DFT results

| Crystal | Symmetry | System | Method | Remark | Result |
|---|---|---|---|---|---|
| Sn₃Ge₅Se₃Te₅ | #6 | neutral Sn interstitial, 32-atom cell, μi = μi(pure element) | DFT-HSE06 | doubtful: it includes the strain energy of another functional's geometry | E_f 1.7 eV |
| Pd₈Zn₂Sb | #12 | - | optPBE-vdW | - | theoretical band-gap energy 0.0 eV |
| Hf₃VN | #63 | - | DFT-PBEsol | - | theoretical band-gap energy 0.0 eV |
| Mg4Pt4ZnIn3 | P-43m | - | HISS | - | mean atomic volume 21 A^3/atom |
| YSc₃Ni₄ (101̄0) surface | #166 | 3.8 Å slab | DFT-HSE06 | - | theoretical band-gap energy 0.0 eV |
| WPd₄Au | #47 | - | DFT-HSE06 | doubtful: it includes the strain energy of another functional's geometry | E_f -0.1 eV/atom |
| Ba2SrB2O6 | C2/m | neutral Ba vacancy, 33-atom cell | RS-DDH | - | theoretical widest DOS gap near the Fermi level EF 5.073 eV; theoretical energy of the lowest unoccupied state relative to the highest occupied state 0.800 eV; total spin magnetic moment of the cell 2 Bohr magnetons; maximum spin magnetic moment on a single atom 0.302 Bohr magnetons |
| Hf₂SnS₅Se | - | Hf-site In (next to 6 S) in a sheet, 1 out of 6 | rSCAN | doubtful | vacuum work function 6.8 eV |